DFT results

* MgI2·8H2O in Cmce: r2SCAN+rVV10 CBM effective mass 0.41 m_0